DFT results

| formula | symmetry | method | result |
|---|---|---|---|
| ordered Zn0.5Cd0.5Ga2O4 | F-43m, cubic | PBEsol | ⟨ε∞⟩ 4.389; mean κ_lat (T = 300 K) 10.48 W/m·K; mean phonon thermal conductivity κph at 300 K, excluding phonon-isotope scattering 10.59 W/m·K; static refractive index n(0) averaged over directions 2.095; extraordinary minus ordinary refractive index 0.000 |
| As4Mg2Pb3Sn | Pm, monoclinic | PBEsol | mean Sn–neighbor distance (3 nearest neighbors) 2.751 Å; mean Pb–neighbor distance (3 nearest neighbors) 2.844 Å |